First-principles data

1. SiSe2 (silicon(IV) selenide) [#72]: hybrid DFT (HSE06) computed lowest direct band-gap energy E_dir 2.692 eV
2. ordered InSe0.75S0.25 [#160], (0001) biaxial strain, ε∥ = -2.4%, ε⊥ = 0: hybrid DFT (HSE06) computed lowest direct band-gap energy E_dir 1.148 eV
3. CuBiTe2 [Pnma]: PBE+U computed lowest direct band-gap energy E_dir 0.774 eV
4. ordered In0.25Ga0.75P [#8], +3.6% equibiaxial strain in (100): HSE06@PBE computed lowest direct band-gap energy E_dir 1.312 eV